According to GGA-PBEsol, P incorporated on the O sublattice in corundum-type gallium sesquioxide (relaxed off-site P, interstitial–vacancy-like configuration, defect charge +5) has a P–O distance for the 2 nearest O atoms among the neighbors of P and of its initial site of 1.56 angstrom, a spring constant for stretching between phosphorus and each of the 2 closest oxygen atoms adjacent to it or to its initial position of 31.5 eV/Å², a P–Ga distance for the 2 nearest Ga atoms among the neighbors of P and of its initial site of 2.97 angstrom, a spring constant for stretching between phosphorus and each of the 2 closest gallium atoms adjacent to it or to its initial position of 2.5 eV/Å², a distance r(P–Ga) to the 3rd–4th nearest Ga (counting atoms neighbouring P or its initial position) of 3.04 angstrom and a radial force constant for the 3rd to 4th shortest P–Ga contacts (counting Ga atoms neighbouring P or its unrelaxed site) of 1.5 eV/Å².